Simulation summary

cubic O3Y2, vacant O site next to an Al substitutional on Y (VO–AlY), charge -1, spin 1/2, on the Y site with 6 O at a mean 2.28 Å, about C1 symmetry, nucleus: O with 4 Y at 2.25 to 2.34 Å, 4.35 Å from the atom with the most spin by HSE06 -> p-orbital spin population in the atom's PAW sphere 0.005 electrons
baddeleyite (O2Zr), Sc substitutional on Zr next to a C substitutional on O (ScZr–CO), charge +1, spin 1, on the O site with 3 Zr at a mean 2.09 Å, about C1 symmetry, nucleus: O with 3 Zr at 2.04 to 2.13 Å, 2.74 Å from the atom with the most spin by HSE06 -> p-orbital spin population in the atom's PAW sphere 0.031 electrons
AsGa, H at an interstitial site next to a N substitutional on As (H_i–N_As), charge 0, spin 1/2, about C3v symmetry, nucleus: N with 1 H at 1.04 Å and 3 Ga at 2.05 Å, part of the defect, 3.23 Å from the atom with the most spin by HSE06 -> p-orbital spin population in the atom's PAW sphere 0.046 electrons
monoclinic Ga2O3, Li substitutional on Ga next to a Cl substitutional on O (LiGa–ClO), charge +1, spin 1, on the Ga site with 4 O at a mean 1.84 Å and the O site with 3 Ga at a mean 1.91 Å, about Cs symmetry, nucleus: O with 1 Li at 1.84 Å and 2 Ga at 1.89 to 1.99 Å, with the most spin, mean of 2 alike by HSE06 -> p-orbital spin population in the atom's PAW sphere 0.639 electrons
A-type La2O3, O self-interstitial next to a Ge substitutional on La (O_i–Ge_La), charge +2, spin 1/2, about C1 symmetry, nucleus: O with 1 O at 1.32 Å and 5 La at 2.61 to 3.20 Å, 1.32 Å from the atom with the most spin by HSE06 -> p-orbital spin population in the atom's PAW sphere 0.302 electrons
alpha-Al2O3 (space group R-3c), La substitutional on Al next to a Ga substitutional on Al (LaAl–GaAl), charge -1, spin 1/2, about C1 symmetry, nucleus: O with 3 Al at 1.79 to 1.91 Å and 1 Ga at 2.00 Å, 2.0 Å from the atom with the most spin by HSE06 (remark: this charge is never the stable one) -> p-orbital spin population in the atom's PAW sphere 0.069 electrons
GaInO4Zn (space group P2/m), W substitutional on In (WIn), Ga and Zn ordered in rows, charge +1, spin 1, on the In site with 6 O at a mean 2.19 Å, about C2h symmetry, nucleus: O with 1 Ga at 1.96 Å and 3 In at 2.19 to 2.23 Å, 3.94 Å from the atom with the most spin, mean of 4 alike by HSE06 (remark: sensitive to the k-mesh) -> p-orbital spin population in the atom's PAW sphere 0.003 electrons
BN (space group F-43m), H at an interstitial site next to an O substitutional on N (H_i–O_N), charge +1, spin 1/2, about C3v symmetry, nucleus: N with 4 B at 1.54 to 1.57 Å, 4.54 Å from the atom with the most spin, mean of 3 alike by HSE06 (remark: this charge is never the stable one) -> p-orbital spin population in the atom's PAW sphere 0.005 electrons